Calculated properties

According to HSE06 hybrid DFT, Hf$_{2}$TiGa$_{2}$ [P4/mbm, #127] has a calculated electronic band gap of 0.00 eV.